Relaxed structures from a DFT study of an adatom of Ga on free-standing monolayer 2H-MoTe2

They can include metastable forms and reference structures, such as a clean host or a free molecule. Learned potentials proposed many of the starting structures, and made any amorphous part.

A slab (GaMo36Te72, charge -1, net moment 2 μB), relaxed in r2SCAN+rVV10:
109
Lattice="21.2375 0 0 -10.6187 18.3922 0 0 0 20" pbc="T T F"
Te 17.63 2.078 7.213
Te 3.573 2.025 7.279
Te 7.087 2.04 7.296
Te 10.617 2.04 7.289
Te 14.144 2.053 7.304
Te -1.772 5.11 7.336
Te 1.767 5.104 7.321
Te 5.311 5.096 7.304
Te 8.848 5.109 7.291
Te 12.381 5.114 7.286
Te 15.914 5.115 7.303
Te -3.539 8.179 7.29
Te -0.004 8.19 7.282
Te 3.533 8.173 7.298
Te 7.076 8.178 7.293
Te 10.619 8.178 7.29
Te 14.162 8.178 7.291
Te -5.309 11.244 7.29
Te -1.777 11.245 7.295
Te 1.764 11.243 7.294
Te 5.308 11.248 7.297
Te 8.861 11.248 7.305
Te 12.397 11.236 7.297
Te -7.089 14.314 7.317
Te -3.55 14.311 7.295
Te -0.009 14.308 7.293
Te 3.522 14.301 7.282
Te 7.082 14.316 7.325
Te 10.655 14.285 7.275
Te -5.323 17.376 7.316
Te -1.774 17.369 7.291
Te 1.764 17.368 7.291
Te 5.301 17.372 7.331
Te -0.027 2.082 7.421
Te -8.895 17.397 7.369
Te 8.803 17.375 7.424
Mo 3.549 0.028 9.121
Mo 7.088 0.001 9.093
Mo 14.123 0.01 9.093
Mo 17.605 0.184 9.12
Mo 5.325 3.041 9.103
Mo 19.258 3.042 9.12
Mo 1.916 3.055 9.121
Mo 8.854 3.063 9.085
Mo 12.37 3.078 9.085
Mo 15.924 3.067 9.103
Mo 3.553 6.134 9.093
Mo 7.083 6.131 9.085
Mo 10.618 6.134 9.082
Mo 14.14 6.139 9.085
Mo 0.013 6.192 9.103
Mo 17.67 6.156 9.093
Mo -5.306 9.205 9.085
Mo -1.768 9.202 9.088
Mo 1.754 9.204 9.088
Mo 5.306 9.2 9.084
Mo 8.853 9.195 9.085
Mo 12.393 9.194 9.085
Mo -7.072 12.253 9.093
Mo -3.547 12.269 9.087
Mo -0.008 12.267 9.085
Mo 3.526 12.271 9.088
Mo 7.082 12.25 9.093
Mo 10.648 12.265 9.103
Mo 8.942 15.206 9.121
Mo -5.309 15.328 9.101
Mo -1.78 15.328 9.087
Mo 1.762 15.321 9.088
Mo 5.256 15.295 9.103
Mo 12.37 15.305 9.121
Mo -0.007 18.387 9.085
Mo 21.227 0.008 9.193
Te 7.103 2.041 10.89
Te 10.616 2.04 10.879
Te 14.128 2.055 10.883
Te -0.029 2.179 10.853
Te -1.787 5.142 10.873
Te 1.783 5.136 10.889
Te 5.321 5.109 10.882
Te 8.851 5.111 10.876
Te 12.378 5.116 10.882
Te 15.905 5.128 10.883
Te -3.543 8.187 10.885
Te -0.004 8.206 10.904
Te 3.538 8.182 10.877
Te 7.077 8.177 10.875
Te 10.619 8.174 10.877
Te 14.161 8.178 10.878
Te -5.303 11.237 10.885
Te -1.775 11.246 10.878
Te 1.762 11.245 10.88
Te 5.303 11.24 10.878
Te 8.855 11.233 10.88
Te 12.404 11.221 10.889
Te -7.067 14.288 10.892
Te -3.538 14.304 10.889
Te -0.01 14.306 10.88
Te 3.508 14.293 10.903
Te 7.062 14.286 10.884
Te -8.805 17.346 10.924
Te 8.719 17.329 10.853
Te -5.289 17.37 10.892
Te -1.766 17.367 10.884
Te 1.755 17.367 10.884
Te 5.267 17.369 10.879
Te 3.602 2.039 10.957
Te 17.605 2.093 11.025
Te 10.658 14.254 10.961
Ga 21.113 0.076 12.787

A slab (GaMo36Te72, charge -1, net moment 2 μB), relaxed in r2SCAN+rVV10:
109
Lattice="21.2375 0 0 -10.6187 18.3922 0 0 0 20" pbc="T T F"
Te 3.518 2.048 7.245
Te 7.06 2.039 7.237
Te 10.613 2.035 7.221
Te 14.167 2.04 7.238
Te -0.007 2.097 7.227
Te 17.706 2.053 7.241
Te -1.782 5.116 7.249
Te 1.769 5.115 7.249
Te 5.3 5.102 7.226
Te 8.841 5.098 7.223
Te 12.384 5.098 7.224
Te 15.924 5.105 7.226
Te -3.544 8.177 7.219
Te -0.007 8.174 7.223
Te 3.53 8.176 7.22
Te 7.069 8.163 7.222
Te 10.613 8.16 7.215
Te 14.156 8.164 7.221
Te -5.308 11.228 7.217
Te -1.774 11.239 7.223
Te 1.76 11.238 7.223
Te 5.295 11.229 7.219
Te 8.837 11.222 7.235
Te 12.39 11.221 7.236
Te -7.077 14.28 7.219
Te -3.555 14.306 7.238
Te -0.007 14.304 7.22
Te 3.541 14.306 7.237
Te 7.065 14.278 7.218
Te 10.616 14.257 7.221
Te -5.339 17.371 7.243
Te -1.782 17.368 7.229
Te 1.771 17.367 7.23
Te 5.328 17.37 7.243
Te -8.903 17.352 7.342
Te 8.89 17.351 7.349
Mo 10.612 -0.001 9.017
Mo 17.663 0.053 9.049
Mo 5.292 3.071 9.034
Mo 8.845 3.055 9.017
Mo 12.381 3.056 9.017
Mo 15.934 3.075 9.033
Mo -0.007 6.147 9.031
Mo 3.548 6.147 9.022
Mo 7.071 6.122 9.015
Mo 10.612 6.123 9.012
Mo 14.154 6.124 9.015
Mo 17.676 6.149 9.022
Mo -1.774 9.194 9.016
Mo 1.759 9.194 9.016
Mo 5.298 9.189 9.013
Mo 8.844 9.17 9.013
Mo 12.382 9.168 9.013
Mo 15.928 9.191 9.014
Mo -7.057 12.246 9.021
Mo 7.049 12.245 9.021
Mo 10.614 12.23 9.028
Mo -3.546 12.25 9.016
Mo -0.007 12.264 9.015
Mo 3.53 12.251 9.016
Mo 8.843 15.168 9.044
Mo 12.387 15.181 9.043
Mo -5.336 15.317 9.031
Mo -1.771 15.32 9.018
Mo 1.758 15.318 9.018
Mo 5.323 15.314 9.031
Mo -3.551 18.386 9.025
Mo 3.541 18.387 9.025
Mo 3.557 0.04 9.05
Mo 0.001 0.19 9.1
Mo 1.767 3.076 9.052
Mo 19.457 3.077 9.051
Te 7.076 2.041 10.812
Te 10.613 2.037 10.811
Te 14.151 2.042 10.811
Te -1.795 5.149 10.818
Te 1.782 5.149 10.818
Te 5.31 5.117 10.819
Te 8.844 5.101 10.804
Te 12.381 5.102 10.804
Te 15.914 5.119 10.819
Te -3.547 8.186 10.814
Te -0.007 8.188 10.819
Te 3.534 8.186 10.813
Te 7.07 8.164 10.804
Te 10.613 8.158 10.809
Te 14.155 8.165 10.806
Te -5.303 11.221 10.816
Te -1.773 11.24 10.807
Te 1.759 11.239 10.807
Te 5.29 11.222 10.813
Te 8.832 11.208 10.804
Te 12.395 11.207 10.804
Te -7.059 14.255 10.844
Te -3.544 14.298 10.805
Te -0.007 14.301 10.813
Te 3.531 14.298 10.805
Te 7.047 14.254 10.845
Te -8.841 17.31 10.771
Te 8.829 17.311 10.76
Te -5.308 17.364 10.827
Te -1.773 17.365 10.809
Te 1.763 17.365 10.808
Te 5.297 17.364 10.825
Te 3.545 2.063 10.852
Te 17.68 2.067 10.855
Te -0.007 2.191 10.92
Te 10.617 14.225 10.861
Ga 10.604 18.325 12.785

A slab (GaMo36Te72, charge -1), relaxed in r2SCAN+rVV10:
109
Lattice="21.2375 0 0 -10.6187 18.3922 0 0 0 20" pbc="T T F"
Te 17.624 2.078 7.137
Te 3.539 2.047 7.318
Te 7.075 2.047 7.324
Te 10.62 2.042 7.327
Te 14.162 2.052 7.338
Te 1.782 5.123 7.316
Te 5.308 5.107 7.338
Te 8.851 5.11 7.321
Te 12.384 5.112 7.304
Te 15.926 5.099 7.337
Te -3.538 8.167 7.309
Te -0.006 8.185 7.313
Te 3.529 8.188 7.327
Te 7.076 8.177 7.316
Te 10.621 8.174 7.32
Te 14.163 8.172 7.33
Te -5.315 11.243 7.321
Te -1.782 11.24 7.331
Te 1.756 11.249 7.312
Te 5.294 11.245 7.324
Te 8.85 11.244 7.333
Te 12.385 11.243 7.322
Te -7.104 14.319 7.344
Te -3.558 14.316 7.323
Te -0.009 14.315 7.329
Te 3.526 14.308 7.311
Te 7.075 14.297 7.312
Te 10.614 14.312 7.321
Te -5.333 17.387 7.346
Te -1.777 17.374 7.32
Te 1.771 17.374 7.304
Te -0.037 2.083 7.427
Te -1.753 5.049 7.41
Te -8.906 17.407 7.377
Te 5.359 17.39 7.398
Te 8.808 17.394 7.414
Mo 3.525 0.038 9.143
Mo 7.083 0.01 9.121
Mo 14.118 0.008 9.116
Mo 17.701 0.289 9.139
Mo 19.199 2.902 9.142
Mo 5.307 3.047 9.129
Mo 15.992 3.026 9.129
Mo 1.87 3.123 9.141
Mo 8.845 3.067 9.115
Mo 12.38 3.094 9.115
Mo 3.537 6.148 9.12
Mo 7.09 6.139 9.114
Mo 10.627 6.128 9.113
Mo 14.132 6.119 9.116
Mo 0.078 6.182 9.129
Mo 17.671 6.157 9.12
Mo -5.294 9.199 9.115
Mo -1.781 9.185 9.118
Mo 1.748 9.222 9.116
Mo 5.309 9.2 9.112
Mo 8.848 9.187 9.113
Mo 12.385 9.201 9.115
Mo -3.555 12.274 9.117
Mo -0.004 12.266 9.115
Mo 3.51 12.27 9.113
Mo 7.065 12.262 9.116
Mo 10.63 12.274 9.125
Mo 14.152 12.255 9.12
Mo 5.304 15.248 9.122
Mo 8.843 15.236 9.136
Mo -5.322 15.334 9.128
Mo -1.788 15.335 9.116
Mo 1.77 15.345 9.114
Mo 12.353 15.325 9.141
Mo 0.004 18.379 9.113
Mo 21.22 0.012 9.203
Te -1.766 5.076 10.849
Te 7.088 2.048 10.918
Te 10.62 2.041 10.9
Te 14.149 2.05 10.902
Te -0.036 2.167 10.889
Te 1.797 5.148 10.943
Te 5.317 5.118 10.903
Te 8.853 5.112 10.907
Te 12.382 5.113 10.924
Te 15.92 5.109 10.906
Te -3.541 8.172 10.925
Te -0.005 8.197 10.929
Te 3.533 8.196 10.904
Te 7.077 8.179 10.909
Te 10.619 8.172 10.906
Te 14.162 8.173 10.9
Te -5.311 11.239 10.912
Te -1.78 11.242 10.901
Te 5.291 11.241 10.902
Te 8.844 11.234 10.9
Te 12.388 11.233 10.916
Te 1.756 11.251 10.917
Te -7.087 14.297 10.914
Te -3.548 14.311 10.917
Te -0.007 14.314 10.901
Te 3.519 14.303 10.922
Te 7.059 14.272 10.935
Te 8.732 17.348 10.901
Te -8.829 17.362 10.948
Te -5.305 17.383 10.913
Te -1.769 17.373 10.912
Te 1.767 17.372 10.923
Te 5.33 17.386 10.85
Te 3.561 2.06 10.963
Te 10.611 14.286 10.953
Te 17.604 2.086 11.146
Ga 21.108 0.09 12.863

A slab (GaMo36Te72, charge -1), relaxed in HSE06:
109
Lattice="21.0747 0 0 -10.5374 18.2512 0 0 0 20" pbc="T T F"
Te 17.451 1.967 7.162
Te 3.556 2.029 7.26
Te 7.038 2.023 7.272
Te 10.525 2.017 7.266
Te 14.023 2.015 7.304
Te 15.817 5.037 7.278
Te 1.809 5.097 7.275
Te 5.292 5.062 7.299
Te 8.794 5.07 7.277
Te 12.295 5.062 7.259
Te -3.497 8.078 7.262
Te 0.014 8.127 7.25
Te 3.517 8.136 7.294
Te 7.034 8.119 7.269
Te 10.546 8.114 7.272
Te 14.066 8.094 7.29
Te -5.271 11.145 7.271
Te -1.763 11.136 7.295
Te 1.752 11.167 7.265
Te 5.272 11.169 7.275
Te 8.788 11.169 7.29
Te 12.293 11.159 7.275
Te -7.046 14.206 7.299
Te -3.533 14.195 7.275
Te -0.02 14.192 7.27
Te 3.499 14.198 7.286
Te 7.031 14.216 7.285
Te 10.53 14.226 7.3
Te -1.769 17.228 7.274
Te 1.724 17.224 7.259
Te 5.223 17.222 7.283
Te -8.813 17.281 7.33
Te -5.287 17.252 7.308
Te 0.009 2.115 7.435
Te -1.694 4.975 7.415
Te 8.763 17.305 7.383
Mo 3.509 0.047 9.096
Mo 7.039 0.006 9.068
Mo 17.421 0.072 9.091
Mo 19.02 2.813 9.1
Mo 5.302 3.006 9.08
Mo 8.786 3.032 9.061
Mo 12.253 3.049 9.059
Mo 15.82 2.998 9.077
Mo 1.96 3.121 9.1
Mo 14.045 6.044 9.059
Mo 3.543 6.106 9.073
Mo 7.052 6.098 9.062
Mo 10.557 6.084 9.057
Mo 17.532 6.089 9.067
Mo 0.142 6.173 9.082
Mo -5.238 9.121 9.059
Mo -1.749 9.086 9.064
Mo 5.292 9.147 9.061
Mo 8.788 9.125 9.06
Mo 12.295 9.131 9.059
Mo 1.732 9.167 9.065
Mo -3.532 12.171 9.061
Mo 0.005 12.174 9.06
Mo 3.502 12.167 9.062
Mo 7.019 12.187 9.067
Mo 10.55 12.182 9.075
Mo 14.047 12.155 9.067
Mo -5.277 15.207 9.075
Mo -1.774 15.2 9.062
Mo 1.725 15.215 9.061
Mo 5.261 15.201 9.075
Mo 8.772 15.196 9.095
Mo 12.277 15.219 9.097
Mo -0.012 18.239 9.059
Mo 3.455 18.209 9.067
Mo 0.035 0.023 9.16
Te 14.007 2.016 10.829
Te 0.001 2.2 10.776
Te -1.714 5.011 10.752
Te 5.304 5.075 10.843
Te 8.799 5.072 10.841
Te 3.522 8.148 10.837
Te 10.547 8.111 10.844
Te 14.065 8.094 10.826
Te -1.762 11.139 10.828
Te 5.267 11.164 10.85
Te 8.782 11.155 10.843
Te 3.488 14.192 10.845
Te 8.688 17.262 10.846
Te 3.586 2.04 10.931
Te 7.057 2.023 10.866
Te 10.527 2.017 10.852
Te 1.826 5.129 10.895
Te 12.292 5.064 10.856
Te 15.807 5.051 10.856
Te -3.502 8.086 10.863
Te 0.012 8.145 10.89
Te 7.035 8.12 10.851
Te -5.266 11.138 10.851
Te 12.299 11.145 10.856
Te 1.75 11.171 10.859
Te -7.024 14.179 10.858
Te -3.521 14.188 10.857
Te -0.019 14.19 10.851
Te 7.008 14.19 10.872
Te 10.53 14.191 10.882
Te -8.732 17.233 10.908
Te -5.254 17.244 10.85
Te -1.759 17.225 10.851
Te 1.716 17.222 10.865
Te 5.193 17.216 10.871
Te 17.418 1.976 11.023
Ga -0.069 0.19 12.838

A slab (GaMo36Te72, charge -1), relaxed in HSE06:
109
Lattice="21.0747 0 0 -10.5374 18.2512 0 0 0 20" pbc="T T F"
Te 3.564 1.996 7.242
Te 17.493 2.068 7.184
Te 0 8.134 7.246
Te 3.493 14.185 7.247
Te 10.592 14.166 7.241
Te 7.041 2.02 7.273
Te 10.539 2.02 7.266
Te 14.036 2.036 7.277
Te -1.76 5.074 7.313
Te 1.753 5.056 7.313
Te 5.273 5.052 7.281
Te 8.784 5.067 7.263
Te 12.287 5.073 7.261
Te 15.792 5.078 7.277
Te -3.508 8.119 7.267
Te 3.51 8.108 7.269
Te 7.025 8.112 7.274
Te 10.541 8.111 7.262
Te 14.057 8.114 7.266
Te 12.309 11.143 7.273
Te -5.263 11.156 7.263
Te -1.758 11.158 7.269
Te 1.757 11.153 7.274
Te 5.271 11.159 7.269
Te 8.799 11.159 7.281
Te -7.025 14.199 7.291
Te -3.515 14.197 7.271
Te -0.004 14.195 7.269
Te 7.035 14.206 7.314
Te -5.272 17.236 7.291
Te -1.756 17.231 7.263
Te 1.752 17.23 7.267
Te 5.263 17.239 7.313
Te -8.819 17.258 7.346
Te -0.018 2.064 7.399
Te 8.74 17.234 7.4
Mo 10.537 6.085 9.05
Mo 3.534 0.021 9.09
Mo 14.01 0.013 9.062
Mo 17.48 0.194 9.09
Mo 1.933 2.998 9.092
Mo 5.29 3.01 9.071
Mo 8.793 3.04 9.053
Mo 15.794 3.05 9.071
Mo 19.11 3.016 9.089
Mo 12.278 3.053 9.053
Mo 3.535 6.093 9.062
Mo 7.035 6.075 9.053
Mo 14.033 6.091 9.053
Mo 17.531 6.112 9.061
Mo 0.001 6.17 9.072
Mo -5.262 9.137 9.053
Mo -1.747 9.134 9.056
Mo 1.747 9.124 9.057
Mo 5.261 9.131 9.053
Mo 8.795 9.122 9.053
Mo 12.3 9.116 9.053
Mo 7.029 12.143 9.062
Mo -7.01 12.155 9.061
Mo -3.514 12.171 9.055
Mo -0.005 12.171 9.054
Mo 3.509 12.176 9.057
Mo 10.576 12.166 9.071
Mo 8.909 15.077 9.092
Mo -5.262 15.206 9.069
Mo -1.76 15.21 9.056
Mo 1.754 15.197 9.057
Mo 5.194 15.167 9.072
Mo 12.286 15.179 9.09
Mo -3.495 18.245 9.062
Mo -0.006 18.24 9.053
Mo -0.003 0.002 9.158
Te 7.059 2.021 10.849
Te 10.539 2.021 10.839
Te 14.019 2.039 10.845
Te -0.021 2.155 10.812
Te -1.775 5.106 10.833
Te 1.769 5.09 10.836
Te 5.283 5.065 10.841
Te 8.788 5.069 10.84
Te 12.284 5.076 10.842
Te 15.782 5.092 10.845
Te -3.512 8.128 10.845
Te 3.514 8.117 10.844
Te 7.026 8.112 10.831
Te 10.542 8.107 10.84
Te 14.057 8.114 10.839
Te -5.257 11.149 10.848
Te 8.793 11.143 10.841
Te 12.317 11.128 10.849
Te -1.757 11.159 10.841
Te 1.755 11.154 10.837
Te 5.266 11.151 10.844
Te -3.504 14.19 10.849
Te -0.005 14.193 10.841
Te 7.014 14.175 10.835
Te -1.747 17.23 10.848
Te 1.743 17.229 10.845
Te 5.228 17.236 10.834
Te 8.659 17.191 10.811
Te 3.596 2.009 10.932
Te 0 8.15 10.877
Te 10.596 14.132 10.933
Te -7.003 14.173 10.854
Te 3.479 14.177 10.877
Te -8.734 17.209 10.882
Te -5.239 17.23 10.854
Te 17.465 2.084 10.99
Ga 20.949 0.071 12.816

A slab (GaMo36Te72, charge -2, net moment 1 μB), relaxed in r2SCAN+rVV10:
109
Lattice="21.2375 0 0 -10.6187 18.3922 0 0 0 20" pbc="T T F"
Te 17.621 2.087 7.194
Te 3.585 2.011 7.291
Te 7.09 2.036 7.333
Te 10.622 2.036 7.321
Te 14.151 2.05 7.334
Te 5.304 5.092 7.336
Te 8.847 5.107 7.319
Te 12.382 5.111 7.316
Te 15.918 5.11 7.335
Te -3.534 8.176 7.321
Te -0.006 8.213 7.287
Te 3.526 8.171 7.325
Te 7.072 8.177 7.328
Te 10.618 8.175 7.319
Te 14.166 8.173 7.321
Te -5.304 11.238 7.317
Te -1.778 11.245 7.323
Te 1.762 11.242 7.325
Te 12.399 11.232 7.333
Te 5.304 11.25 7.326
Te 8.86 11.251 7.336
Te -7.078 14.305 7.346
Te -3.544 14.306 7.323
Te -0.01 14.307 7.323
Te 3.501 14.288 7.286
Te 10.669 14.28 7.291
Te -5.311 17.367 7.346
Te -1.768 17.365 7.317
Te 1.77 17.363 7.321
Te -1.764 5.095 7.39
Te 1.75 5.086 7.377
Te 7.088 14.332 7.378
Te -8.881 17.387 7.405
Te 5.324 17.37 7.391
Te -0.033 2.081 7.452
Te 8.8 17.377 7.452
Mo 3.577 0.034 9.15
Mo 14.117 0.013 9.122
Mo 5.315 3.034 9.133
Mo 8.861 3.065 9.114
Mo 12.374 3.078 9.115
Mo 15.943 3.055 9.133
Mo 3.554 6.14 9.122
Mo 7.082 6.124 9.114
Mo 10.615 6.131 9.111
Mo 14.139 6.135 9.115
Mo 17.665 6.158 9.122
Mo 0.003 6.257 9.131
Mo -5.302 9.204 9.114
Mo -1.76 9.207 9.116
Mo 1.747 9.203 9.116
Mo 5.295 9.203 9.113
Mo 8.855 9.195 9.114
Mo 12.394 9.184 9.114
Mo -7.061 12.246 9.122
Mo 7.078 12.242 9.122
Mo -3.545 12.266 9.116
Mo -0.012 12.267 9.114
Mo 3.52 12.276 9.116
Mo 10.648 12.27 9.133
Mo -5.298 15.319 9.13
Mo -1.779 15.327 9.116
Mo 1.764 15.31 9.116
Mo 5.198 15.258 9.131
Mo 12.377 15.274 9.15
Mo -3.519 18.382 9.122
Mo -0.004 18.38 9.114
Mo 21.233 0.001 9.21
Mo 17.628 0.263 9.151
Mo 1.941 3.001 9.152
Mo 19.204 2.995 9.151
Mo 8.991 15.208 9.152
Te 7.107 2.038 10.912
Te 10.622 2.036 10.906
Te 14.134 2.051 10.911
Te -0.034 2.171 10.876
Te -1.778 5.128 10.879
Te 1.765 5.12 10.891
Te 5.314 5.105 10.908
Te 8.85 5.109 10.906
Te 12.378 5.113 10.91
Te 15.908 5.124 10.911
Te -3.538 8.185 10.913
Te 3.53 8.181 10.907
Te 7.072 8.177 10.898
Te 10.618 8.171 10.906
Te 14.165 8.173 10.906
Te -5.298 11.231 10.916
Te -1.776 11.247 10.907
Te 1.76 11.244 10.904
Te 5.298 11.243 10.907
Te 8.853 11.235 10.908
Te 12.406 11.216 10.912
Te -7.056 14.28 10.921
Te -3.532 14.299 10.918
Te -0.011 14.304 10.907
Te 7.067 14.302 10.89
Te -8.8 17.341 10.94
Te 8.721 17.334 10.876
Te -5.278 17.361 10.921
Te -1.758 17.362 10.916
Te 1.761 17.361 10.912
Te 5.289 17.366 10.878
Te 3.614 2.023 11.006
Te -0.006 8.229 10.955
Te 10.673 14.248 11.007
Te 3.488 14.28 10.956
Te 17.595 2.102 11.106
Ga 21.12 0.067 12.806

A slab (GaMo36Te72, charge -2, net moment 1 μB), relaxed in r2SCAN+rVV10:
109
Lattice="21.2375 0 0 -10.6187 18.3922 0 0 0 20" pbc="T T F"
Te -8.862 17.292 7.137
Te -1.772 5.154 7.226
Te 5.299 5.156 7.22
Te 1.766 11.246 7.249
Te -1.742 17.347 7.219
Te 5.269 17.352 7.226
Te 3.571 1.983 7.342
Te 7.064 2.039 7.279
Te 10.606 2.033 7.262
Te 14.155 2.034 7.27
Te 17.696 2.043 7.288
Te 1.77 5.079 7.279
Te 8.831 5.115 7.262
Te 12.381 5.104 7.256
Te 15.933 5.115 7.271
Te -3.545 8.192 7.256
Te 0 8.174 7.271
Te 3.532 8.183 7.262
Te 7.075 8.193 7.254
Te 10.61 8.177 7.256
Te 14.153 8.179 7.26
Te -1.773 11.249 7.257
Te 12.381 11.24 7.258
Te -5.311 11.254 7.26
Te 5.304 11.25 7.253
Te 8.844 11.256 7.269
Te -7.099 14.309 7.294
Te -3.548 14.318 7.26
Te -0.004 14.301 7.262
Te 3.543 14.305 7.271
Te 7.082 14.318 7.268
Te 10.621 14.304 7.28
Te -5.328 17.399 7.337
Te 1.763 17.362 7.254
Te -0.037 1.982 7.376
Te 8.863 17.408 7.384
Mo 8.849 3.074 9.048
Mo 12.377 3.06 9.048
Mo 10.612 6.136 9.046
Mo 14.148 6.136 9.049
Mo 7.053 6.158 9.048
Mo -5.313 9.21 9.049
Mo 5.308 9.215 9.049
Mo 8.844 9.206 9.05
Mo 0.003 12.257 9.05
Mo -0.006 18.362 9.049
Mo 1.799 3.063 9.078
Mo 15.911 3.075 9.061
Mo -1.84 3.208 9.074
Mo 5.345 3.196 9.062
Mo -0.018 6.128 9.061
Mo 3.552 6.146 9.055
Mo -3.523 6.162 9.056
Mo -1.778 9.212 9.051
Mo 1.769 9.218 9.05
Mo 12.379 9.199 9.05
Mo 14.148 12.238 9.059
Mo -3.536 12.273 9.053
Mo 3.532 12.254 9.051
Mo 7.06 12.27 9.057
Mo 10.624 12.253 9.067
Mo -5.305 15.301 9.068
Mo -1.767 15.335 9.053
Mo 1.764 15.325 9.052
Mo 5.309 15.343 9.064
Mo 8.854 15.266 9.079
Mo 12.358 15.364 9.087
Mo -10.387 18.224 9.123
Mo -7.283 18.243 9.09
Mo -3.42 18.36 9.056
Mo 3.527 18.359 9.056
Mo 6.918 18.381 9.076
Te -0.039 2.043 10.781
Te 3.595 2.005 10.822
Te 7.078 2.043 10.831
Te 10.606 2.035 10.834
Te 14.142 2.037 10.838
Te 8.834 5.117 10.832
Te 12.378 5.105 10.837
Te 15.924 5.125 10.838
Te -3.547 8.199 10.846
Te 0.001 8.185 10.837
Te 3.535 8.19 10.839
Te 7.075 8.192 10.842
Te 10.61 8.173 10.84
Te 14.153 8.177 10.838
Te -5.305 11.245 10.846
Te -1.77 11.249 10.845
Te 8.837 11.241 10.845
Te -7.079 14.281 10.847
Te -0.002 14.299 10.84
Te 3.533 14.298 10.84
Te -5.295 17.395 10.806
Te 1.755 17.361 10.849
Te 8.805 17.38 10.783
Te 17.671 2.059 10.857
Te 1.78 5.107 10.85
Te -1.781 5.179 10.902
Te 5.307 5.167 10.889
Te 1.765 11.246 10.851
Te 5.299 11.243 10.85
Te 12.387 11.225 10.857
Te -3.535 14.31 10.856
Te 7.064 14.296 10.864
Te 10.614 14.274 10.883
Te -1.734 17.346 10.886
Te 5.242 17.348 10.904
Te -8.792 17.253 11.092
Ga 21.086 0.081 12.863

A slab (GaMo36Te72, charge -2, net moment 3 μB), relaxed in r2SCAN+rVV10:
109
Lattice="21.2375 0 0 -10.6187 18.3922 0 0 0 20" pbc="T T F"
Te 3.541 2.106 7.249
Te 10.573 14.25 7.23
Te 5.268 17.329 7.23
Te 7.059 2.047 7.3
Te 10.617 2.031 7.275
Te 14.187 2.015 7.297
Te 0.048 2.117 7.257
Te -1.759 5.137 7.272
Te 1.778 5.136 7.319
Te 5.314 5.126 7.274
Te 8.853 5.102 7.273
Te 12.401 5.088 7.281
Te 15.947 5.087 7.272
Te -3.535 8.173 7.278
Te 0.002 8.19 7.267
Te 3.536 8.193 7.267
Te 7.072 8.172 7.274
Te 10.618 8.16 7.267
Te 14.163 8.16 7.274
Te -5.307 11.231 7.27
Te -1.772 11.239 7.272
Te 1.759 11.242 7.271
Te 5.293 11.235 7.263
Te 8.825 11.224 7.288
Te 12.377 11.228 7.292
Te -7.075 14.281 7.286
Te -3.534 14.291 7.267
Te -0.011 14.301 7.272
Te 3.529 14.295 7.292
Te 7.06 14.294 7.282
Te -5.346 17.364 7.322
Te -1.789 17.361 7.276
Te 1.753 17.359 7.281
Te 17.774 2.014 7.357
Te -8.843 17.332 7.43
Te 8.916 17.397 7.441
Mo 3.595 0.181 9.105
Mo 12.392 3.038 9.068
Mo 1.814 3.082 9.108
Mo 5.284 3.107 9.087
Mo 8.855 3.066 9.069
Mo 15.945 3.071 9.082
Mo -1.659 3.157 9.104
Mo -3.538 6.132 9.072
Mo 7.084 6.132 9.067
Mo 10.623 6.122 9.064
Mo 14.178 6.115 9.066
Mo -0.021 6.18 9.081
Mo 3.572 6.177 9.074
Mo -5.306 9.191 9.064
Mo -1.76 9.202 9.067
Mo 1.764 9.206 9.068
Mo 5.298 9.206 9.066
Mo 8.845 9.171 9.065
Mo 12.383 9.167 9.064
Mo -7.063 12.231 9.072
Mo 3.528 12.239 9.069
Mo 7.032 12.246 9.074
Mo 10.587 12.246 9.079
Mo -3.533 12.254 9.068
Mo -0.005 12.261 9.067
Mo 12.303 15.087 9.097
Mo 8.854 15.177 9.096
Mo -5.275 15.268 9.084
Mo -1.775 15.311 9.071
Mo 1.747 15.315 9.071
Mo 5.294 15.33 9.083
Mo 3.537 18.34 9.078
Mo 6.907 18.313 9.097
Mo -3.533 18.385 9.077
Mo -0.017 18.382 9.069
Mo 0.094 0.257 9.162
Te 17.746 2.027 10.833
Te 12.399 5.092 10.849
Te 12.382 11.214 10.85
Te -8.774 17.279 10.795
Te 8.858 17.353 10.774
Te 7.075 2.048 10.854
Te 10.618 2.033 10.861
Te 14.173 2.019 10.854
Te 5.323 5.142 10.876
Te 8.856 5.106 10.859
Te 15.938 5.1 10.872
Te -1.773 5.176 10.898
Te 1.791 5.173 10.854
Te -3.54 8.182 10.855
Te 0.001 8.205 10.876
Te 3.539 8.202 10.869
Te 7.073 8.173 10.856
Te 10.618 8.159 10.861
Te 14.162 8.161 10.854
Te -5.303 11.222 10.864
Te -1.771 11.238 10.862
Te 1.757 11.242 10.865
Te 5.288 11.229 10.874
Te 8.82 11.211 10.855
Te -7.057 14.252 10.882
Te -3.522 14.281 10.882
Te -0.011 14.297 10.867
Te 3.519 14.287 10.857
Te 7.043 14.271 10.886
Te 5.24 17.321 10.943
Te -5.311 17.358 10.853
Te -1.78 17.359 10.867
Te 1.744 17.357 10.864
Te 3.567 2.122 10.959
Te 0.045 2.228 11.011
Te 10.571 14.218 10.958
Ga 10.685 18.264 12.77
